First-principles data

Q: What does PBEsol ΔSCF on HSE06 geometries give for an O atom (bonded to 1 H at 0.96 Å, 1 Si at 1.68 Å and 1 Hf at 2.24 Å; bonded to the added H; 1.6 Å into the amorphous SiO2 from the interface) at interstitial H (charge +1; 2.0 Å into the amorphous SiO2 from the interface) in a stack of amorphous SiO2 with an amorphous Hf0.5Zr0.5O2 overlayer (remark: atoms' shifts narrowly missed their lab check; one small model of the interface; includes this model's interface dipole)?
A: The total minus initial-state O 1s BE shift, both measured from the mean line inside the amorphous Hf0.5Zr0.5O2 with the defect absent is 1.73 eV.

Q: What does r²SCAN ΔSCF on r²SCAN+rVV10 geometries give for a surface O atom (bonded to H and Zn, and to In of the adsorbate; 0.6 Å above the adsorbate-free surface's top heavy atom) beside the adsorbed product of the step O-In(NMe2)2* + H2O → O-In(NMe2)(OH)* + HNMe2 (earlier: In(NMe2)3 monomer binds at O-H and loses NMe2 as HNMe2) on hydroxylated w-ZnO(0001) with a bridging OH coverage of 5.6 nm⁻² (coverage 0.92 × 10¹⁴ cm⁻²) (remark: its lab check passed, but had no case like this; the slab has an unscreened polarization field; the product may have lower forms)?
A: The final-state term of ΔEB(O 1s) relative to the substrate peak is 1.21 eV.